DFT results

Formula  System  Functional  Remark  Result
aqueous equilibrium [Ag(CN)3]²⁻ + CN⁻ ⇌ [Ag(CN)4]³⁻  ligand, in any protonation state: cyanide  ωB97M-V/C-PCM//B3LYP-D4 with no outer waters  the same calculation in ωB97M-V/SMD missed its lab check  decadic logarithm of the complexation constant at 25 °C -3.5
gaseous Zr(nBu)Cl3  -  PBE0-D3(BJ)  -  μ 3.09 D; orbital energy of the HOMO -7.77 eV; theoretical H-L gap 5.58 eV; ZPE correction to the electronic energy 325.7 kJ/mol; S°_298 475 J/(mol K); harmonic wavenumber of the strongest infrared band 405 cm⁻¹
reaction Ir(EtCp)(chd)* → Ir(chd)* + (EtCp)* on Ir(111) precovered with 1.2 (EtCp) per nm²  1.61 nm² cell, chd: 1,3-cyclohexadiene  optB88-vdW//rev-vdW-DF2  the same calculation in rev-vdW-DF2 missed its lab check on clean surfaces' barriers; any barrier to entering the layer is left out; DFT didn't follow the whole path; the saddle is mainly another motion than the bond's breaking  apparent activation energy relative to the gas-phase reactant -0.39 eV
Cr in place of Al at the 180° domain wall on (21-30) in wurtzite AlN  an IDB* with a kink every 2½ cells, whose step moves those kinks, charge 0, one defect per 82 Å² of wall  PBEsol on r²SCAN+rVV10 geometries  not checked against measurements  Eb to the domain wall (positive if attractive) 0.229 eV; magnitude of the defect energy difference between the two domains 0.000 eV
bare W(110)  dichlorobis(cyclopentadienyl)hafnium adsorbed on a full inhibitor layer of bis(dimethylamino)dimethylsilane (bound by SiMe2(NMe2)2 → SiC4H12N* + C2H6N*; 1.3 per nm²), 1.48 nm² cell, gas at 10 Pa  transition-state theory on r²SCAN+rVV10  not checked against measurements; the inhibitors move aside, over an unknown barrier; with estimated vibrations  log10 of the fractional coverage of physisorbed or chemisorbed intact molecules in equilibrium with the gas at 250 °C, not counting reactions -10.3
uncovered (111) face of rhodium  Si atom (in ClSi; bonded to Cl, and to 3 Rh of the surface) of reacted SiCl2 (split into ClSi (on Rh) and Cl (on Rh)), surface coverage 1.01 nm⁻²  PBEsol ΔSCF on r²SCAN+rVV10 geometries  its lab check passed, but had no case like this; other products may be lower  Si 2p3/2 BE (vs. EF, one-point calibration to experiment) 99.74 eV
amorphous In-Ga-Zn oxide (In:Ga:Zn = 2:1:1)  O atom (bonded to 2 In, 1 Ga and 1 Zn; 3.60 Å from the defect) at an O vacancy (charge +2; the missing O was bonded to 2 In, 1 Ga and 1 Zn; nearest metals Zn at 2.2 Å, Ga at 2.4 Å, In at 2.4 Å, In at 2.6 Å and Zn at 3.5 Å)  HSE06 on r²SCAN geometries  such values missed their lab check; a learned potential made the glass; the sign means little, as η is near 1  ¹⁷O quadrupolar coupling constant C_Q -2.29 MHz
P21/c ZrO2 co-doped with 12.5% Ga on the cation sublattice and 6.25% F on the anion sublattice  stress-free, Zr28Ga4O60F4 SQS supercell, one configuration  HSE06 hybrid DFT  not checked against measurements  theoretical band-gap energy (counting any defect levels) 5.42 eV
amorphous Al2O3 with 7.2 F per nm²  reaction Al* + F* + HCOOH(g) → Al(HCOO)* + HF(g) at a top Al atom (originally bonded to 2 O and 2 F), 1.11 nm² cell  ωB97M-V//r²SCAN+rVV10  not checked against measurements; one patch of a glass that a learned potential made; the surface is metastable, as it has a lower form  ΔE_uptake of the ligand -0.29 eV
diffusion of the Cu self-interstitial along the coincidence interface of Al-terminated θ-CuAl2(001) with O-terminated α-quartz SiO2(0001)  matched at 3:5 surface cells, rotated by 15°, SiO2 strained by 3.5% and -0.4%  r2SCAN meta-GGA  this method missed its lab check; an idealized interface  migration activation energy Ea,m parallel to [010] 1.12 eV; migration activation energy Ea,m parallel to [-100] 1.12 eV; minimum migration barrier over directions, relative to the bulk value 0.37 eV; migration barrier in the easiest direction minus the bulk's, plus the segregation energy -0.79 eV
Ru(0001) with adsorbed Al(CH3)2Cl  -  r²SCAN+rVV10//rev-vdW-DF2  the same calculation in rev-vdW-DF2 missed its lab check on binding energies; some starts fell apart, so it may be short-lived  harmonic-oscillator adsorption free energy at 10 Pa, 200 °C -0.96 eV; harmonic-oscillator adsorption free energy at 10 Pa, 300 °C -0.68 eV; harmonic-oscillator adsorption free energy at 10 Pa, 400 °C -0.40 eV
β-Si3N4(0001) precovered with 6.0 F/nm² and 6.0 NH/nm², with 0.7 N/nm² each then replaced by 3 F  1.50 nm² supercell  r²SCAN+rVV10  a rebuilt layer, which a real surface needn't reach  number of back bonds broken in the simulation cell 1